Computed values

When the splitting of adsorbed SiH3N(C(CH3)(NCH3))(CH3) into surface-bound SiH3 and N,N'-dimethylacetamidinate fragments on the CsCl-type RuSi(110) face terminated by both ruthenium and silicon (Me-amd: N,N'-dimethylacetamidinate) is calculated with r2SCAN+rVV10//rev-vdW-DF2 (remark: the same calculation in rev-vdW-DF2 missed its lab check; it probably has a faster way to split), the activation barrier relative to the adsorbed reactant is 0.71 eV and the TS energy vs. gas-phase reactant is -1.79 eV.
We ran scalar-relativistic r2SCAN on an isolated system of one neutral sulfur atom and one neutral argon atom (for the lowest-energy unrestricted determinant found) and found that its ⟨S²⟩(R = 0.45 Å) is 0.00, its ⟨S²⟩(R = 0.5 Å) is 0.00, its ⟨S²⟩(R = 0.6 Å) is 0.00, its ⟨S²⟩(R = 0.7 Å) is 6.01, its ⟨S²⟩(R = 0.8 Å) is 6.01 and its ⟨S²⟩(R = 0.9 Å) is 0.00.
When the gas-phase dissociative ionization e⁻ + SiCl3(acac) → SiCl3 + acac⁺ (rearranged) + 2 e⁻ (acac: acetylacetonato) is calculated with B2GP-PLYP-D3(BJ)//ωB97X-D3(BJ) (remark: not checked against measurements), the thermochemical threshold Eth(0 K) is 12.53 eV.
When Au3In (space group Pmmn, #59) (cell chosen so that a < b) is calculated with RPBE + Boltzmann transport (remark: the same calculation in r2SCAN missed its lab check), the a-axis electron mean free path at 295 K, ρλ/ρph is 7.54 nm, the phonon-limited electron mean free path at 295 K along the b axis, calculated as ρλ divided by the phonon-limited resistivity is 6.57 nm, the c-axis electron mean free path at 295 K, ρλ/ρph is 7.41 nm, the current-weighted average electronic mean free path in the a direction at 295 K is 7.92 nm, the electron mean free path along [010], weighted by contribution to the current, at 295 K is 7.01 nm and the λe along c (current-weighted, T = 295 K) is 7.77 nm.
We ran ωB97X-D3(BJ) on gaseous AuMe(N2)⁺ (doublet, cation of: (dinitrogen)(methyl)gold) and found that its ZPE is 1.146 eV, its harmonic frequency of the softest vibrational mode is 82 1/cm and its highest harmonic frequency ω_max is 3192 1/cm.
We ran HSE06 ΔSCF on r2SCAN geometries on the point defect As_O in low quartz (silica) (charge +1, atom: Si with 3 O at 1.60 to 1.62 Å and 1 As at 2.34 Å, 2.3 Å from the defect) (remark: such values missed their lab check; the ground state's spin is unsure; the frozen core may make Si's shifts 10 to 20% too large) and found that its Si 2p core-electron binding energy shift (ΔCEBE) relative to the pristine lattice is 0.45 eV.
We ran ωB97M-V/SMD//B3LYP-D4 with 12 explicit outer waters on the monocation [Ni(C3H3O4)(H2O)4]⁺ in water solution (octahedral, triplet, ligand bound by 2 carboxyl O, protonated at carboxyl O; ligand, in any protonation state: malonate) and found that its total outer-water charge (IAO) is 0.43 e.
We ran PBE0-D3(BJ)/SMD//B3LYP-D4 with no outer waters on the aqueous conversion of [Zn(C2H8N2)(H2O)4]²⁺ (octahedral, singlet, ligand bound by 2 amine N) to [Zn(C2H8N2)(H2O)3]²⁺ (trigonal bipyramidal, singlet, ligand bound by 2 amine N) (balanced by liquid water; ligand, in any protonation state: ethylenediamine) (remark: not checked against measurements) and found that its ΔG°(25 °C) is 0.2 kJ/mol.
When an O atom (bonded to 1 Ga and 3 Zn; 2.84 Å from the defect) at interstitial H (charge +1; as a hydroxyl; nearest metals Ga at 2.3 Å, In at 2.5 Å, Ga at 2.5 Å, Zn at 2.6 Å and Ga at 2.7 Å) in amorphous phase of InGaZnO4 (270 K/ps quench) is calculated with LAK on r2SCAN geometries (remark: such values missed their lab check; a learned potential made the glass), the ¹⁷O C_Q is -3.04 MHz.
When an In atom (bonded to 6 O; 3.47 Å from the defect) at an O vacancy (charge +2; the missing O was bonded to 1 In and 3 Zn; nearest metals Zn at 1.8 Å, Zn at 2.4 Å, Zn at 2.5 Å, Zn at 2.9 Å and In at 3.2 Å) in a-In–Ga–Zn–O with cation ratio In:Ga:Zn = 5:1:6 is calculated with HSE06 on r2SCAN geometries (remark: such values missed their lab check, which had only other elements; a learned potential made the glass), the C_Q (e²qQ/h) of ¹¹⁵In is 167 MHz.
We ran ωB97M-V/SMD//B3LYP-D4 on the aqueous cleavage of the Si-N bond of SiF3-N(SiH3)2 (a cluster model of silicon nitride) by HCl (3 further explicit waters, etchant at 1 mol/L, its parts already together, associative path) (remark: this method missed its lab check) and found that its electronic energy of INT3 (adduct) relative to the separated reactants is -49.5 kJ/mol, its electronic energy of the fourth transition state relative to the separated reactants (Si-Cl forms and H transfer) is -18.8 kJ/mol, its IM4 adduct electronic energy relative to the sum of the isolated reactant energies is -35.5 kJ/mol, its electronic energy of the fifth transition state (Si–N bond breaking) relative to the isolated reactants is -21.8 kJ/mol and its ΔE_elec of the product complex vs. separated reactants is -49.8 kJ/mol.
When Al(N(CH3)2)3Cl(ads) on aluminum/rhodium-terminated RhAl(110) is calculated with RPBE//rev-vdW-DF2 (remark: the same calculation in rev-vdW-DF2 missed its lab check), the formation energy relative to Al(s), CH4(g), NH3(g), HCl(g) and H2(g) is 5.45 eV.
When Si(110) bearing one H per top Si atom, following adsorption of 2.4 HF per nm² (1.25 nm² surface cell) is calculated with r2SCAN+rVV10 (remark: a rebuilt layer, which a real surface needn't reach; this method missed its lab check on level shifts), the modification-induced vacuum level shift, measured against the potential deep inside the slab is 0.48 eV.
When the point defect Mg_i in monoclinic zirconium dioxide (space group P21/c, #14) (using elemental reference phases for the atomic chemical potentials) is calculated with HSE06 hybrid DFT (remark: a lower state may be missing; not checked against measurements), the defect formation enthalpy with the Fermi energy at midgap is -0.89 eV, the most stable charge state with the Fermi level at midgap is 2 e, the formation energy (charge +2, Fermi level at VBM) is -6.16 eV, the formation energy (charge +1, Fermi level at VBM) is -1.41 eV and the formation energy (charge 0, Fermi level at VBM) is 3.38 eV.
We ran B3LYP-D4/C-PCM with 12 explicit outer waters on [Pt(C3H4N2)(H2O)3]2+ in water (square planar, singlet, ligand bound by 1 ring N, protonated at ring N; ligand, in any protonation state: pyrazole) and found that its average distance between Pt and the coordinating ring N of the ligand is 1.997 angstrom, its average Pt–OH₂ bond length is 2.045 angstrom, its no. of H-bonds donated to outer H₂O is 6 and its number of H-bonds accepted from outer-shell waters is 1.
When the (B_Si + C_Si) complex in beta-silicon nitride (charge +1, spin 1, about Cs symmetry, nucleus: B with 4 N at 1.55 to 1.61 Å, part of the defect, 1.61 Å from the atom with the most spin) is calculated with HSE06 hybrid DFT (remark: in a test radical the isotropic part was over 25% off the all-electron value), the a_iso(¹¹B) is -14.5 MHz and the ¹¹B anisotropic hyperfine constant b (A∥ = a + 2b) is 2.73 MHz.
When the bond-breaking step that turns adsorbed CH3CH(CH2)CH3 into adsorbed CH3C(CH2)CH3 plus hydrogen adatom on Al/Ir-terminated IrAl(110) is calculated with rev-vdW-DF2 (remark: not checked against measurements), the ΔE of reaction with adsorbates at infinite separation is -0.58 eV.
We ran DFT (PBEsol) on the Σ7 (321)[-111] symmetric tilt grain boundary in fluorite NiSi2 (remark: not checked against measurements) and found that its work of separation is 2.02 J/m^2.
We ran r2SCAN-D4//ωB97X-D3(BJ) on the gas-phase ion-pair formation e⁻ + Te(tBu)F → TeF⁻ + tBu⁺ + e⁻ (remark: not checked against measurements) and found that its thermochemical threshold Eth(0 K) is 6.60 eV.
We ran r2SCAN+rVV10 on germanium (100) surface, initially bare with p(2×2) buckled dimers, with 7.8 × 10¹⁴ H atoms/cm² adsorbed (1.28 nm² surface cell) (remark: a rebuilt layer, which a real surface needn't reach; from a provisional projection) and found that its mean ICOHP of the intact Ge–Ge back bonds before modification, for surface Ge bonded to 1 H of the added atoms is -4.86 eV and its final-state average ICOHP of the unbroken back bonds to Ge of surface Ge atoms having 1 added H neighbours is -5.07 eV.
When a Cl atom (bonded to 3 Cu of the surface) of reacted SiCl4 (split into Cl3Si (on Cu) and Cl (on Cu)) on bare Cu(111) surface (adsorbed at a surface density of 1.14 × 10¹⁴ per cm²) is calculated with r2SCAN+rVV10 (remark: other products may be lower), the minimum Cl–Cu bond distance to the substrate is 2.35 angstrom, the maximum Cl–Cu bond distance to the substrate is 2.37 angstrom and the vertical position with respect to the top non-H surface atom prior to adsorption is 1.9 angstrom.
When the reaction SiBr3(g) + e⁻ → SiBr2⁺(g) + Br⁻(g) + e⁻ is calculated with ωB97M-V//ωB97X-D3(BJ) (remark: not checked against measurements), the thermochemical threshold Eth(0 K) is 8.04 eV.
When the conversion of singlet octahedral [InF2(H2O)4]⁺ to singlet trigonal bipyramidal [InF2(H2O)3]⁺ in aqueous solution (water gained or lost referenced to the liquid) is calculated with LC-ωPBE-D3(BJ)/SMD//B3LYP-D4 with no outer waters (remark: not checked against measurements; a structure keeps a stray imaginary mode), the ΔG°(25 °C) is 23.2 kJ/mol.
We ran LAK on r2SCAN geometries on an In atom (bonded to 6 O; 3.22 Å from the defect) at interstitial H (charge +1; as a hydroxyl; nearest metals In at 2.7 Å, In at 2.8 Å, In at 3.1 Å, In at 3.2 Å and In at 3.2 Å) in In2O3 in the amorphous phase (remark: such values missed their lab check, which had only other elements; a learned potential made the glass; includes a lasting rearrangement of the glass) and found that its C_Q (e²qQ/h) of ¹¹⁵In is -74 MHz.